We ran SevenNet-0 (machine-learned potential) on a neutral Cu vacancy in CuBS2 [I-42d] (32-atom cell, from the pure elements) and found that its defect formation enthalpy ΔHf is 0.10 eV. We ran GGA-PBEsol on a V_Ti^0 center in C2 Si1 Ti1 [No. 160] (relative to the pure elements, supercell of 28 atoms) (remark: doubtful: it includes the strain energy of another functional's geometry) and found that its defect formation enthalpy ΔHf is 7.84 eV.